DFT results

r²SCAN gives tetragonal ZnMnGa₄S₈ in P4̄ a m*_DOS (electrons) of 0.58 m₀, an effective density of states in the conduction band at room temperature of 1.1e+19 cm^-3, an E(next same-spin CB) − E(lowest CB) of 0.28 eV, a hole mass of 4.5 m₀, a density of states effective mass of holes of 5.1 m₀ and an effective density of states in the valence band at room temperature of 2.9e+20 cm^-3.